Computed values

Within ωB97X-D3(BJ), gaseous BBr3(NCMe)⁺ (doublet, cation of: (acetonitrile)tribromoboron) is found to have a θ<sub>max</sub>(Br–B–N) of 112 °.